Calculated properties

rhombohedral GeTe, titanium replacing germanium by HSE06 => distance from the Ti atom to its nearest neighbour, Te (charge +1) 2.85 Å, displacement of the Ti atom from the lattice site (charge +1) 0.33 Å, distance from the Ti atom to its nearest neighbour, Te (charge 0) 2.88 Å, displacement of the Ti atom from the lattice site (charge 0) 0.21 Å
2H-MoTe<sub>2</sub> (space group P6<sub>3</sub>/mmc), titanium replacing molybdenum by r2SCAN+rVV10 => distance from the Ti atom to its nearest neighbour, Te (charge -1) 2.73 Å, displacement of the Ti atom from the lattice site (charge -1) 0.02 Å